Relaxed structures from a DFT study of an N vacancy near the interface of Si3N4 on the polar faces of Al0.25Ga0.75N

They can include metastable forms and reference structures, such as a clean host or a free molecule. Learned potentials proposed many of the starting structures, and made any amorphous part.

A periodic cell (Al20Ga55H21N145Si50, charge -1), relaxed in r2SCAN:
291
Lattice="11.4786 0 0 -0.4415 11.4701 0 -0.3003 -0.2072 23.7841" pbc="T T T"
H 7.217 10.352 0.031
N 10.202 1.202 0.49
N 0.033 6.621 0.554
N 9.171 4.405 0.69
N 6.994 1.988 0.791
N 3.835 2.728 0.845
N 6.09 5.041 0.776
N 2.125 8.903 0.832
N 10.564 9.683 0.812
N 4.316 11.09 0.807
N 0.746 3.521 0.851
N 3.098 5.813 0.948
N 8.301 7.377 0.915
N 5.24 8.05 0.906
N 1.64 0.423 0.95
N 7.466 10.433 1.008
Ga 8.749 2.499 1.241
Ga 10.138 7.859 1.323
Al 9.25 10.973 1.302
Ga 6.54 0.292 1.443
Ga 3.363 0.907 1.435
Al 0.405 1.681 1.358
Ga 5.69 3.2 1.394
Ga 10.948 4.872 1.404
Ga 7.836 5.579 1.442
Al 4.76 6.278 1.447
Ga 1.784 7.054 1.365
Al 0.84 10.193 1.402
Ga 2.575 4.104 1.453
Ga 6.985 8.64 1.532
Ga 3.898 9.336 1.491
N 9.226 10.946 3.221
N 0.357 1.764 3.27
N 8.788 2.526 3.251
N 10.96 4.853 3.314
N 10.099 7.85 3.284
N 0.86 10.083 3.314
N 6.527 0.22 3.382
N 3.489 0.968 3.382
N 5.66 3.335 3.354
N 2.572 4.067 3.401
N 7.822 5.557 3.364
N 4.821 6.34 3.367
N 1.731 7.121 3.365
N 6.945 8.623 3.441
N 3.892 9.328 3.415
Ga 1.682 0.454 3.907
Ga 10.095 1.252 3.931
Ga 6.996 2.032 3.928
Ga 9.197 4.298 3.948
Al 3.038 5.84 3.916
Ga 10.545 9.657 3.914
Ga 3.901 2.768 3.982
Ga 0.802 3.528 3.962
Al 6.085 5.07 3.969
Ga -0.038 6.617 3.985
Ga 8.328 7.351 3.966
Al 5.213 8.088 4.004
Al 2.133 8.863 3.988
Ga 7.457 10.443 3.959
Ga 4.338 11.153 4.024
N 2.995 5.858 5.84
N 1.688 0.475 5.877
N 10.094 1.247 5.879
N 6.982 1.98 5.894
N 3.891 2.769 5.923
N 0.769 3.56 5.914
N 9.243 4.317 5.895
N 6.103 5.061 5.852
N -0.039 6.569 5.935
N 8.33 7.37 5.899
N 5.189 8.142 5.88
N 2.16 8.862 5.888
N 10.532 9.663 5.861
N 7.422 10.47 5.907
N 4.362 11.141 5.972
Al 6.543 0.231 6.506
Ga 3.448 0.98 6.546
Ga 0.381 1.754 6.549
Ga 8.758 2.517 6.504
Ga 5.664 3.282 6.531
Ga 2.563 4.068 6.519
Al 10.971 4.812 6.517
Ga 7.866 5.573 6.503
Ga 4.77 6.335 6.512
Al 1.714 7.103 6.483
Ga 10.103 7.888 6.519
Ga 6.975 8.655 6.488
Al 3.892 9.376 6.511
Ga 0.825 10.16 6.53
Ga 9.214 10.935 6.522
N 6.532 0.242 8.398
N 8.753 2.524 8.439
N 10.97 4.796 8.408
N 7.815 5.574 8.44
N 1.712 7.098 8.368
N 6.946 8.644 8.424
N 3.924 9.338 8.398
N 3.418 1.021 8.501
N 0.415 1.723 8.514
N 5.622 3.316 8.487
N 2.602 4.028 8.477
N 4.823 6.336 8.465
N 10.089 7.929 8.454
N 0.838 10.211 8.493
N 9.223 10.944 8.462
Ga 9.18 4.326 9.046
Ga -0.067 6.61 9.002
Ga 8.305 7.382 9.026
Al 5.233 8.103 9.022
Ga 7.435 10.436 9.03
Ga 4.31 11.154 9.028
Al 1.714 0.471 9.146
Ga 10.084 1.263 9.101
Ga 6.976 2.023 9.066
Al 3.889 2.776 9.091
Ga 0.832 3.539 9.131
Al 6.093 5.063 9.071
Ga 3.027 5.833 9.094
Ga 2.14 8.87 9.073
Ga 10.551 9.707 9.171
N -0.074 6.638 10.911
N 8.324 7.412 10.937
N 5.247 8.105 10.907
N 10.07 1.34 11.041
N 7.026 2.014 11.02
N 3.888 2.781 10.983
N 9.155 4.326 10.972
N 6.103 5.046 10.971
N 2.977 5.868 11.038
N 2.159 8.813 11.017
N 7.455 10.463 10.955
N 4.273 11.069 10.96
N 1.689 0.473 11.061
N 0.807 3.521 11.127
N 10.548 9.767 11.174
Ga 6.484 0.195 11.507
Ga 10.931 4.872 11.539
Al 3.924 9.281 11.523
Al 0.359 1.724 11.639
Al 8.758 2.59 11.607
Ga 5.656 3.254 11.606
Ga 7.839 5.663 11.613
Ga 4.792 6.335 11.642
Al 1.619 7.069 11.587
Ga 10.085 7.923 11.626
Ga 6.997 8.672 11.562
Ga 3.482 0.976 11.679
Ga 9.147 11.06 11.726
Ga 2.597 4.082 11.78
Ga 0.925 10.133 11.826
H 3.801 1.061 13.242
H 0.263 1.475 13.213
N 6.332 -0.007 13.36
N 8.81 2.917 13.437
N 1.274 7.097 13.417
N 3.941 8.761 13.373
N 10.698 5.16 13.458
N 8.019 5.886 13.532
N 10.002 7.833 13.518
N 7.288 8.813 13.457
N 4.957 6.135 13.55
N 9.058 -0.035 13.734
N 5.6 3.122 13.66
N 2.938 4.235 13.655
N 1.479 9.808 13.718
H 6.567 3.391 13.883
H -0.124 4.479 13.878
H 4.078 9.659 13.858
Si 9.03 4.583 13.971
Si 8.39 7.565 14.047
Si -0.271 6.791 14.111
Si 2.253 8.301 14.114
Si 7.114 10.446 14.066
Si 4.542 4.592 14.226
H 0.408 2.577 14.273
H 9.39 10.988 14.278
Si 5.735 1.292 14.351
Si 4.651 7.513 14.497
Si 8.786 1.606 14.593
N 0.512 3.322 14.975
Si 2.13 3.842 15.109
Si 0.92 10.45 15.141
N 7.218 1.518 15.34
N 3.136 7.605 15.412
N 1.619 0.641 15.461
N 10.693 10.565 15.545
N 9.164 4.281 15.626
N 4.839 0.533 15.689
N 3.321 2.696 15.694
N 10.107 1.733 15.765
N 8.378 7.862 15.771
N 6.89 10.346 15.777
N -0.436 6.741 15.868
N 5.494 7.961 15.928
Si 10.579 3.377 16.013
N 4.708 4.771 15.961
Si 3.143 1.098 16.136
Si -0.055 0.7 16.165
N 1.901 5.182 16.24
H 9.071 5.066 16.259
Si 6.568 0.331 16.448
Si 6.963 8.707 16.35
N 1.294 9.558 16.62
Si 4.474 3.272 16.845
Si 9.755 7.56 16.764
Si 3.973 8.027 16.882
Si 3.406 5.35 17.035
Si 0.464 5.704 17.005
Si -0.279 10.041 17.133
H 6.591 2.783 17.474
N 11.039 4.152 17.453
N 5.692 2.316 17.605
H 6.778 6.053 17.708
N 2.825 1.324 17.811
N 10.273 8.864 17.832
N -0.046 0.197 17.88
N 9.374 6.39 17.948
Si 2.616 9.668 17.856
N 3.929 6.646 17.967
N 7.06 8.846 18.048
N 7.12 0.297 18.126
N 3.458 3.976 18.058
H 2.774 0.399 18.268
H 8.786 2.009 18.533
N 0.596 6.68 18.458
Si 7.905 5.965 18.654
Si 2.678 2.69 18.81
Si 7.448 10.376 18.8
Si 10.057 3.829 18.899
N 9.695 2.137 18.971
Si 5.976 1.267 19.078
N 8.324 4.382 19.186
Si 10.553 6.464 19.223
Si 10.45 0.625 19.28
N 2.075 8.783 19.387
N 9.041 10.638 19.429
Si 10.154 9.26 19.536
Si 6.5 8.142 19.571
Si 4.214 6.268 19.661
N 1.274 2.983 19.817
Si 1.578 7.21 19.84
N 5.061 -0.037 19.861
N 10.899 4.924 19.939
N 5.405 4.916 20.023
N 3.766 2.315 20.068
N 7.493 6.862 20.101
N 4.883 7.947 20.093
N 2.536 5.795 20.182
N 9.917 7.726 20.188
N 6.665 9.765 20.213
N 6.385 2.503 20.263
Si 7.093 4.062 20.318
N 2.172 0.305 20.442
Si 1.107 4.611 20.471
Si 1.722 10.049 20.508
Si 4.87 3.392 20.629
N -0.031 9.866 20.558
Si 3.807 0.735 20.695
Si 4.809 9.742 20.707
Si 1.151 1.582 20.934
N 11.015 0.926 21.032
H -0.413 10.68 21.05
Si 8.701 7.353 21.327
H 0.186 8.215 21.428
N 0.694 7.33 21.474
N 3.19 9.912 21.588
Si 7.295 10.08 21.805
N 8.39 0.271 22.038
N 7.34 4.336 22.052
N 0.75 4.805 22.191
N 9.535 6.009 22.235
N 8.227 8.721 22.2
N 4.509 3.676 22.292
N 5.572 10.143 22.314
H 7.589 0.805 22.396
N 4.122 0.963 22.372
Si 9.826 1.248 22.372
N 1.679 2.301 22.419
N 10.097 3.022 22.396
H 5.479 6.165 22.405
Si -0.177 6.22 22.515
Si 8.953 4.395 22.698
Si 5.762 4.772 22.806
Si 4.09 10.846 22.845
Si 3.433 2.428 22.904
Si 0.366 3.336 22.909
H 1.902 8.672 23.594
H 10.211 9.448 23.572
H 7.949 7.337 23.688
H 4.967 7.904 23.669

A periodic cell (Al20Ga55H21N145Si50, net moment 1 μB), relaxed in r2SCAN:
291
Lattice="11.4786 0 0 -0.4415 11.4701 0 -0.3003 -0.2072 23.7841" pbc="T T T"
H 7.212 10.344 0.038
N 10.205 1.2 0.487
N 0.038 6.617 0.548
N 9.171 4.402 0.687
N 6.995 1.983 0.787
N 3.838 2.723 0.838
N 0.752 3.517 0.841
N 6.088 5.033 0.769
N 2.127 8.901 0.838
N 10.565 9.679 0.815
N 4.316 11.095 0.815
N 1.641 0.42 0.943
N 3.1 5.81 0.943
N 8.302 7.372 0.918
N 5.242 8.048 0.909
N 7.466 10.429 1.013
Ga 8.748 2.497 1.246
Ga 10.139 7.855 1.325
Al 9.251 10.968 1.306
Ga 3.36 0.906 1.443
Al 0.407 1.678 1.358
Ga 5.693 3.194 1.397
Ga 10.95 4.866 1.401
Ga 7.835 5.574 1.442
Al 4.761 6.275 1.447
Ga 1.787 7.051 1.368
Al 0.841 10.191 1.406
Ga 6.544 0.29 1.452
Ga 2.578 4.101 1.452
Ga 6.987 8.635 1.539
Ga 3.9 9.335 1.497
N 9.227 10.941 3.226
N 0.357 1.758 3.27
N 8.789 2.519 3.254
N 10.961 4.846 3.312
N 10.1 7.845 3.286
N 0.859 10.081 3.317
N 6.528 0.215 3.389
N 3.487 0.964 3.387
N 5.661 3.328 3.354
N 2.572 4.062 3.4
N 7.822 5.551 3.363
N 4.821 6.335 3.368
N 1.73 7.116 3.367
N 6.945 8.618 3.447
N 3.893 9.325 3.421
Ga 1.68 0.45 3.915
Ga 10.096 1.246 3.937
Ga 6.997 2.026 3.934
Ga 9.197 4.292 3.948
Al 3.037 5.835 3.916
Ga 10.544 9.651 3.919
Ga 3.9 2.764 3.984
Ga 0.802 3.522 3.963
Al 6.085 5.064 3.969
Ga -0.038 6.611 3.986
Ga 8.329 7.345 3.968
Al 5.213 8.084 4.007
Al 2.131 8.859 3.989
Ga 7.458 10.437 3.964
Ga 4.338 11.15 4.03
N 2.991 5.851 5.841
N 1.686 0.469 5.885
N 10.094 1.237 5.888
N 6.983 1.971 5.901
N 3.889 2.762 5.925
N 0.767 3.551 5.917
N 9.242 4.309 5.897
N 6.103 5.053 5.853
N -0.042 6.562 5.939
N 8.328 7.363 5.903
N 5.187 8.136 5.885
N 2.156 8.857 5.89
N 10.53 9.656 5.87
N 7.422 10.461 5.915
N 4.362 11.137 5.979
Al 6.544 0.222 6.512
Ga 3.445 0.975 6.55
Ga 8.759 2.509 6.507
Ga 5.662 3.273 6.529
Ga 2.56 4.061 6.517
Al 10.97 4.804 6.518
Ga 7.867 5.565 6.5
Ga 4.767 6.326 6.505
Al 1.71 7.099 6.482
Ga 10.101 7.881 6.523
Ga 6.974 8.647 6.489
Al 3.886 9.371 6.508
Ga 0.823 10.154 6.536
Ga 9.212 10.926 6.53
Ga 0.38 1.746 6.557
N 6.536 0.227 8.412
N 8.752 2.514 8.447
N 10.969 4.785 8.414
N 7.816 5.565 8.441
N 1.706 7.096 8.37
N 6.942 8.632 8.433
N 3.915 9.335 8.396
N 3.414 1.014 8.51
N 0.414 1.711 8.529
N 5.62 3.303 8.486
N 2.597 4.019 8.477
N 4.818 6.325 8.46
N 10.082 7.921 8.464
N 0.836 10.205 8.504
N 9.217 10.929 8.479
Ga 9.18 4.316 9.045
Ga -0.071 6.601 9.001
Ga 8.3 7.369 9.026
Al 5.218 8.096 9.001
Ga 7.433 10.418 9.042
Ga 4.306 11.148 9.023
Ga 10.082 1.251 9.104
Ga 6.973 2.015 9.065
Al 3.886 2.771 9.09
Ga 0.831 3.529 9.137
Al 6.093 5.051 9.054
Ga 3.017 5.824 9.079
Ga 2.136 8.865 9.079
Al 1.714 0.462 9.162
Ga 10.556 9.698 9.179
N -0.084 6.632 10.911
N 5.218 8.101 10.887
N 10.066 1.317 11.049
N 7.023 1.999 11.024
N 3.885 2.783 10.987
N 9.152 4.315 10.978
N 6.103 5.034 10.95
N 2.964 5.861 11.024
N 8.307 7.399 10.955
N 2.16 8.809 11.028
N 7.451 10.423 10.995
N 4.272 11.068 10.959
N 1.697 0.462 11.094
N 0.806 3.512 11.142
N 10.559 9.753 11.191
Ga 6.482 0.185 11.504
Ga 10.931 4.867 11.541
Ga 6.959 8.635 11.524
Al 3.914 9.289 11.524
Al 8.758 2.573 11.599
Ga 5.656 3.252 11.609
Ga 7.83 5.637 11.611
Ga 4.774 6.317 11.582
Al 1.612 7.066 11.588
Ga 10.077 7.913 11.616
Ga 3.495 0.98 11.668
Al 0.355 1.714 11.652
Ga 9.156 11.036 11.73
Ga 2.597 4.085 11.785
Ga 0.94 10.114 11.874
H 3.933 1.111 13.243
H 0.232 1.468 13.223
N 6.283 -0.025 13.355
N 8.821 2.889 13.428
N 1.266 7.107 13.406
N 4.017 8.797 13.399
N 10.687 5.178 13.46
N 5.047 6.218 13.494
N 9.936 7.844 13.515
N 5.598 3.168 13.646
N 8.002 5.838 13.551
N 6.96 8.623 13.555
N 2.969 4.323 13.654
N 8.574 11.34 13.739
N 1.547 9.765 13.764
H 6.57 3.401 13.884
H -0.117 4.514 13.878
H 4.061 9.715 13.863
Si 9.041 4.548 13.969
Si -0.279 6.825 14.103
Si 8.363 7.48 14.086
Si 7.022 10.46 14.11
Si 4.578 4.703 14.202
Si 5.274 7.761 14.175
Si 2.345 8.228 14.152
Si 5.659 1.296 14.316
H 0.422 2.592 14.251
H 9.343 10.907 14.298
Si 8.76 1.589 14.587
N 0.529 3.333 14.958
Si 2.146 3.875 15.093
Si 0.966 10.449 15.157
N 7.182 1.526 15.296
N 1.606 0.664 15.405
N 2.952 7.632 15.549
N 9.169 4.265 15.625
N 10.734 10.538 15.567
N 4.792 0.527 15.677
N 10.105 1.726 15.73
N 3.331 2.713 15.666
N 8.383 7.898 15.781
N 6.85 10.385 15.811
N 4.74 4.799 15.935
N -0.43 6.777 15.864
N 5.532 7.987 15.863
Si 10.594 3.375 16
Si -0.057 0.704 16.13
Si 3.115 1.123 16.097
H 9.085 5.061 16.245
N 1.91 5.165 16.261
Si 6.974 8.752 16.385
Si 6.516 0.426 16.479
Si 4.508 3.288 16.782
Si 9.774 7.595 16.774
Si 4.019 7.966 16.759
N 1.351 9.733 16.751
Si 3.433 5.371 17.012
Si 0.478 5.727 16.997
Si -0.272 10.098 17.184
N 11.043 4.167 17.439
N 5.711 2.244 17.526
H 6.58 2.786 17.523
H 6.788 6.081 17.699
N 2.753 1.313 17.772
N -0.068 0.249 17.875
N 9.383 6.417 17.947
N 3.995 6.656 17.946
N 10.3 8.892 17.855
Si 2.665 9.493 17.859
N 3.517 3.968 18.024
N 7.116 0.307 18.146
N 7.062 8.859 18.07
H 2.451 0.481 18.264
N 0.605 6.713 18.454
H 8.739 2.044 18.599
Si 7.911 5.988 18.649
Si 2.7 2.7 18.773
Si 7.446 10.393 18.821
Si 10.053 3.852 18.881
N 9.677 2.166 18.968
Si 5.953 1.252 19.091
N 8.324 4.403 19.174
Si 10.562 6.481 19.223
Si 10.43 0.657 19.278
N 2.068 8.832 19.41
N 9.043 10.655 19.436
Si 4.237 6.276 19.647
Si 6.503 8.152 19.59
Si 10.151 9.275 19.567
N 5.027 -0.082 19.84
N 1.312 2.994 19.8
Si 1.58 7.228 19.844
N 10.912 4.935 19.921
N 3.808 2.287 20.005
N 5.413 4.917 20.013
N 7.494 6.87 20.104
N 4.882 7.954 20.105
N 6.388 2.508 20.232
N 2.551 5.821 20.153
N 9.918 7.733 20.195
N 6.666 9.774 20.229
Si 7.098 4.07 20.309
N 2.167 0.292 20.407
Si 1.117 4.619 20.456
Si 4.873 3.39 20.611
N -0.048 9.869 20.622
Si 1.7 10.046 20.6
Si 3.8 0.726 20.678
Si 4.804 9.727 20.728
Si 1.154 1.59 20.915
N 11.017 0.942 21.016
H -0.425 10.708 21.077
Si 8.703 7.354 21.336
H 0.175 8.208 21.433
N 0.7 7.332 21.465
N 3.172 9.896 21.631
Si 7.296 10.085 21.82
N 8.39 0.276 22.042
N 7.342 4.33 22.043
N 0.762 4.803 22.175
N 9.541 6.005 22.229
N 8.226 8.723 22.204
N 4.502 3.668 22.27
N 5.564 10.147 22.321
H 7.598 0.805 22.429
N 4.117 0.958 22.351
Si 9.828 1.253 22.379
N 1.685 2.296 22.401
N 10.103 3.025 22.391
H 5.474 6.156 22.396
Si -0.169 6.214 22.514
Si 8.954 4.391 22.697
Si 5.759 4.764 22.8
Si 3.433 2.423 22.901
Si 0.372 3.335 22.901
Si 4.085 10.85 22.861
H 1.909 8.671 23.601
H 10.214 9.446 23.574
H 7.947 7.333 23.691
H 4.968 7.902 23.673

A periodic cell (Al20Ga55H21N145Si50, charge +1), relaxed in r2SCAN:
291
Lattice="11.4786 0 0 -0.4415 11.4701 0 -0.3003 -0.2072 23.7841" pbc="T T T"
H 7.233 10.316 0.03
N 10.202 1.188 0.485
N 0.041 6.606 0.543
N 9.173 4.391 0.685
N 6.994 1.967 0.779
N 3.84 2.701 0.836
N 0.756 3.503 0.839
N 6.088 5.015 0.768
N 2.126 8.886 0.839
N 10.564 9.667 0.816
N 4.309 11.07 0.795
N 1.64 0.406 0.942
N 3.102 5.793 0.938
N 8.303 7.359 0.915
N 5.243 8.032 0.91
N 7.466 10.413 1.008
Ga 8.744 2.486 1.249
Ga 10.14 7.844 1.327
Al 9.25 10.954 1.31
Ga 6.54 0.271 1.441
Ga 3.359 0.884 1.445
Al 0.408 1.665 1.361
Ga 5.693 3.176 1.402
Ga 10.954 4.854 1.401
Ga 7.836 5.562 1.444
Al 4.761 6.26 1.449
Ga 1.791 7.035 1.371
Al 0.839 10.177 1.409
Ga 2.583 4.086 1.454
Ga 6.987 8.62 1.542
Ga 3.9 9.316 1.5
N 9.225 10.93 3.227
N 0.357 1.747 3.273
N 8.787 2.509 3.253
N 10.963 4.837 3.31
N 10.1 7.834 3.287
N 0.858 10.07 3.321
N 6.526 0.202 3.382
N 3.488 0.949 3.389
N 5.661 3.315 3.357
N 2.575 4.05 3.402
N 7.822 5.541 3.364
N 4.821 6.323 3.369
N 1.733 7.104 3.367
N 6.946 8.606 3.449
N 3.894 9.314 3.423
Ga 1.68 0.437 3.918
Ga 10.095 1.234 3.936
Ga 6.996 2.011 3.934
Ga 9.199 4.282 3.947
Al 3.039 5.824 3.921
Ga 10.543 9.641 3.922
Ga 3.9 2.75 3.986
Ga 0.803 3.512 3.962
Al 6.085 5.053 3.97
Ga -0.036 6.602 3.987
Ga 8.33 7.336 3.971
Al 5.214 8.072 4.01
Al 2.132 8.848 3.991
Ga 7.456 10.426 3.966
Ga 4.34 11.137 4.033
N 2.993 5.845 5.847
N 1.687 0.459 5.893
N 10.092 1.227 5.888
N 6.983 1.96 5.903
N 3.889 2.752 5.933
N 0.768 3.546 5.918
N 9.246 4.302 5.896
N 6.102 5.045 5.855
N -0.038 6.557 5.939
N 8.33 7.358 5.908
N 5.187 8.128 5.889
N 2.157 8.849 5.893
N 10.529 9.649 5.874
N 7.42 10.453 5.918
N 4.363 11.128 5.989
Al 6.547 0.213 6.519
Ga 0.377 1.741 6.546
Ga 8.761 2.503 6.502
Ga 5.666 3.265 6.524
Ga 2.56 4.056 6.514
Al 10.974 4.803 6.518
Ga 7.869 5.558 6.496
Ga 4.769 6.32 6.511
Al 1.712 7.094 6.487
Ga 10.104 7.872 6.526
Ga 6.973 8.64 6.496
Al 3.886 9.36 6.512
Ga 0.823 10.14 6.536
Ga 9.209 10.916 6.533
Ga 3.446 0.964 6.552
N 6.536 0.22 8.426
N 8.755 2.513 8.442
N 10.977 4.794 8.417
N 7.818 5.56 8.434
N 1.713 7.099 8.379
N 6.938 8.627 8.442
N 3.912 9.326 8.405
N 3.412 1.006 8.534
N 0.408 1.711 8.521
N 5.625 3.298 8.486
N 2.599 4.018 8.479
N 4.819 6.323 8.472
N 10.091 7.915 8.47
N 0.834 10.191 8.511
N 9.211 10.923 8.487
Ga 9.186 4.319 9.034
Al 6.099 5.048 9.049
Ga -0.057 6.607 9.019
Ga 8.303 7.364 9.021
Al 5.218 8.093 9.024
Ga 4.313 11.126 9.015
Al 1.688 0.453 9.133
Ga 10.078 1.248 9.098
Ga 6.982 2.013 9.061
Al 3.892 2.778 9.068
Ga 0.829 3.529 9.125
Ga 3.015 5.826 9.083
Ga 2.139 8.86 9.1
Ga 7.432 10.404 9.063
Ga 10.549 9.691 9.181
N 6.111 5.026 10.949
N -0.048 6.65 10.94
N 8.321 7.393 10.935
N 5.203 8.104 10.913
N 10.065 1.319 11.043
N 7.038 2.002 11.026
N 3.894 2.778 10.988
N 9.17 4.323 10.963
N 2.96 5.857 11.033
N 7.437 10.415 11.025
N 4.264 11.051 10.981
N 1.667 0.456 11.085
N 0.808 3.513 11.131
N 2.162 8.814 11.068
N 10.549 9.761 11.204
Ga 6.489 0.187 11.508
Ga 3.465 0.969 11.464
Ga 10.941 4.88 11.529
Al 0.338 1.73 11.648
Al 8.775 2.588 11.588
Ga 5.679 3.251 11.6
Ga 7.844 5.638 11.606
Ga 4.773 6.301 11.575
Al 1.64 7.073 11.649
Ga 10.074 7.91 11.614
Ga 6.969 8.612 11.576
Al 3.909 9.267 11.592
Ga 9.138 11.045 11.734
Ga 2.585 4.085 11.774
Ga 0.92 10.106 11.875
H 0.241 1.521 13.226
N 6.137 0.101 13.343
H 3.821 1.186 13.29
N 8.892 2.943 13.411
N 10.741 5.208 13.453
N 8.034 5.796 13.533
N 5.001 6.163 13.487
N 1.342 7.135 13.507
N 9.952 7.836 13.511
N 6.947 8.344 13.482
N 4.017 8.724 13.526
N 2.966 4.298 13.641
N 9.044 0.044 13.733
N 5.528 3.112 13.659
N 1.543 9.817 13.806
H 6.508 3.22 13.943
H -0.059 4.546 13.865
Si 9.101 4.575 13.956
Si 8.354 7.452 14.049
H 4.169 9.642 13.971
Si 5.145 1.274 14.132
Si -0.256 6.846 14.112
Si 5.441 7.695 14.081
Si 4.577 4.671 14.181
H 0.444 2.664 14.27
Si 2.344 8.311 14.27
H 9.293 10.979 14.308
Si 6.976 11.223 14.394
Si 8.895 1.72 14.6
N 0.551 3.414 14.968
Si 2.162 3.925 15.091
Si 0.892 10.55 15.139
N 7.353 1.359 15.269
N 1.545 0.755 15.382
N 9.2 4.307 15.622
N 10.674 10.625 15.575
N 4.707 0.557 15.681
N 3.318 2.717 15.653
N 10.156 1.834 15.773
N 5.595 7.89 15.796
N 8.409 7.917 15.752
N 6.752 10.413 15.846
N 4.762 4.777 15.919
N -0.396 6.8 15.872
N 2.768 8.015 15.926
Si 10.638 3.463 16.021
Si 3.043 1.145 16.12
Si -0.07 0.783 16.163
H 9.063 5.101 16.235
N 1.981 5.241 16.261
Si 6.991 8.775 16.308
Si 6.458 0.564 16.542
Si 4.533 3.261 16.733
Si 9.779 7.607 16.756
Si 4.256 7.976 16.835
N 1.3 9.969 16.788
Si 3.495 5.33 17.048
Si 0.515 5.756 17.003
Si -0.352 10.185 17.196
N 5.768 2.191 17.431
N -0.384 4.205 17.463
Si 2.446 8.993 17.504
H 6.592 2.793 17.562
H 6.813 6.067 17.672
N 2.69 1.294 17.781
N 10.306 8.908 17.837
N -0.111 0.312 17.892
N 9.402 6.429 17.935
N 4.085 6.621 17.95
N 3.572 3.914 18.014
N 7.042 8.857 18.021
N 7.113 0.327 18.178
H 2.242 0.505 18.223
N 0.624 6.732 18.448
Si 7.928 5.995 18.631
H 8.7 2.102 18.729
Si 2.72 2.675 18.785
Si 7.432 10.387 18.794
Si 10.069 3.873 18.894
N 9.673 2.199 18.998
Si 5.947 1.219 19.138
N 8.342 4.418 19.172
Si 10.576 6.493 19.216
Si 10.396 0.676 19.305
N 2.05 8.802 19.272
N 9.031 10.655 19.422
Si 6.511 8.146 19.559
Si 10.142 9.276 19.552
Si 4.273 6.267 19.674
N 5.007 -0.128 19.812
N 1.35 2.995 19.815
N 10.941 4.955 19.924
Si 1.593 7.225 19.852
N 3.873 2.238 19.962
N 5.427 4.899 20.02
N 2.573 5.82 20.137
N 7.502 6.869 20.081
N 4.896 7.93 20.104
N 6.411 2.508 20.21
N 9.921 7.737 20.187
N 6.667 9.759 20.206
Si 7.113 4.082 20.309
N 2.16 0.285 20.363
Si 1.136 4.616 20.467
Si 1.709 10.028 20.494
Si 4.892 3.367 20.613
N -0.029 9.862 20.558
Si 3.792 0.684 20.666
Si 4.8 9.694 20.702
Si 1.152 1.571 20.915
N 11.015 0.924 21.022
H -0.391 10.693 21.043
Si 8.706 7.348 21.328
H 0.188 8.205 21.422
N 0.714 7.329 21.456
N 3.156 9.869 21.559
Si 7.287 10.071 21.804
N 8.382 0.265 22.038
N 7.346 4.324 22.041
N 0.777 4.795 22.178
N 9.549 5.998 22.217
N 8.222 8.714 22.191
N 4.101 0.925 22.333
N 4.506 3.635 22.263
N 5.547 10.118 22.293
H 7.595 0.786 22.447
Si 9.822 1.241 22.394
N 1.687 2.275 22.398
N 10.109 3.016 22.387
H 5.459 6.13 22.393
Si -0.162 6.205 22.514
Si 8.96 4.383 22.699
Si 5.758 4.744 22.805
Si 4.068 10.813 22.84
Si 3.433 2.393 22.903
Si 0.377 3.323 22.901
H 1.903 8.657 23.602
H 10.214 9.435 23.576
H 7.946 7.317 23.689
H 4.971 7.885 23.674
